Within PBE, La2ScAlO6 [P4/mmm] is found to have a hole conductivity effective mass (directional harmonic mean) of 0.768 m_0. Within PBEsol, YAlN2 [R-3m] is found to have a hole conductivity effective mass (directional harmonic mean) of 0.448 m_0, an arithmetic mean of the Voigt and Reuss shear moduli of 101.2 GPa, a Hill-averaged Young's modulus of 259.6 GPa, an elastic modulus C$_{11}$ of 350.1 GPa and an elastic modulus C$_{12}$ of 138.3 GPa. Within PBEsol, InGa$_{3}$Al$_{2}$P$_{6}$ [Cm, No. 8] is found to have a hole conductivity effective mass (directional harmonic mean) of 0.239 m_0. Si2N2O [Cmc21] (+2.4% uniaxial strain along [100], other dimensions held) was studied in PBE, where its hole conductivity effective mass (directional harmonic mean) equals 1.900 m_0. NaMgBO3 [C2/c] (-0.5% uniaxial strain along [100]) was studied in PBE, where its hole conductivity effective mass (directional harmonic mean) equals 1.617 m_0, its strain energy per atom equals 0.212 meV/atom and its σ (uniaxial, tension positive) equals -1.004 GPa. Within r²SCAN, ordered LiCl$_{0.75}$Br$_{0.25}$ [C2/m, No. 12] (biaxially strained by +2.4% in the (010) plane, cell otherwise fixed) (remark: doubtful) is found to have a hole conductivity effective mass (directional harmonic mean) of 1.061 m_0. ZrSiO$_{4}$ [P2$_{1}$/c, No. 14] was studied in PBEsol (remark: doubtful), where its hole conductivity effective mass (directional harmonic mean) equals 2.241 m_0. ordered Ga$_{0.2}$Al$_{0.8}$P [R3m, No. 160] was studied in LDA, where its hole conductivity effective mass (directional harmonic mean) equals 0.311 m_0. ordered In$_{0.25}$Ga$_{0.75}$S [P3m1, No. 156] (lattice parameters set to InGa$_{3}$Se$_{4}$ values) was studied in LDA, where its hole conductivity effective mass (directional harmonic mean) equals 0.490 m_0. rutile SnO2 [P42/mnm] was studied in AM05, where its hole conductivity effective mass (directional harmonic mean) equals 1.431 m_0. Within PBE+U, BiCu$_{2}$InO$_{4}$ [P2/m, No. 10] is found to have a hole conductivity effective mass (directional harmonic mean) of 1.277 m_0. cubic NaTaO$_{3}$ [Pm-3m, No. 221] (shear strain of +4.5% between the [110] and [001] directions) was studied in LDA (remark: doubtful), where its hole conductivity effective mass (directional harmonic mean) equals 1.610 m_0. erniggliite (Tl$_{2}$As$_{2}$SnS$_{6}$) (+2.4% (0001) biaxial strain) was studied in PBE, where its hole conductivity effective mass (directional harmonic mean) equals 1.466 m_0, its strain energy per atom equals 8.280 meV/atom and its half-trace of the in-plane stress tensor (compression negative) equals 2.026 GPa. HfTiSiGeO8 [I-4m2] was studied in LDA, where its hole conductivity effective mass (directional harmonic mean) equals 2.165 m_0. When unstrained SiC (phase not stated) is measured, the hole mass is 1 m_e. 21R-SiC (+4.5% strain along the [1-100] axis, no transverse cell relaxation) was studied in GFN1-xTB (tight binding), where its hole conductivity effective mass (directional harmonic mean) equals 0.848 m_0. Within PBE, Na$_{4}$SnS$_{4}$ [P-42$_{1}$c, No. 114] is found to have a hole conductivity effective mass (directional harmonic mean) of 1.076 m_0.